Computed values

| formula | symmetry | theory | result |
|---|---|---|---|
| Mg2FeH6 | Fm-3m | r²SCAN | net magnetic moment μ 0.00 μB/atom |
| ZrVF6 | R-3 | r2SCAN+U | computed lowest direct bandgap 2.47 eV |